- Mo in Im-3m, As on Mo's site: RPBE + defect scattering theory Δρ_0/c in the dilute limit 6.81 μΩ cm per at.%
- VSi2 in P6222, Ge on Si's site: r2SCAN + defect scattering theory (remark: not checked against measurements; only the initial slope, as a whole at.% may add far less) direction-averaged residual resistivity per atomic percent in the dilute limit 2.41 μΩ cm per at.%, a-axis residual resistivity per atomic percent in the dilute limit 3.07 μΩ cm per at.%, c-axis residual resistivity per atomic percent in the dilute limit 1.08 μΩ cm per at.%